Simulation summary

a free-standing (001) film of 6 cation layers cut from monoclinic (P21/c) Hf0.5Zr0.5O2, Hf and Zr in alternate planes, 2×1 cell, bare, doped with 1 Sr for Hf and 1 O vacancy per 53 Å² cell, dopants in the second cation layer at the face with the lower vacuum level before doping by r2SCAN+rVV10 (remark: not checked against measurements; includes a lasting rearrangement of the host) → solution energy (taking up rock-salt SrO and giving off monoclinic HfO2) 0.461 eV per Sr, change on doping in the vacuum-level step (face with the higher vacuum level before doping minus face with the lower vacuum level before doping) 0.45 eV
freestanding anatase (I41/amd) TiO$_2$ (101) slab with 6 cation layers, bare 2×1 supercell of 39 Å² with 1 Sr substituting for Ti and 1 O vacancy, dopants in cation layer 2 from the surface by r2SCAN on r2SCAN+rVV10 geometries (remark: not checked against measurements) → solution energy (taking up rock-salt SrO and giving off rutile TiO2) 0.751 eV per Sr, change on doping in the vacuum-level step (face near the dopants minus far face) 0.29 eV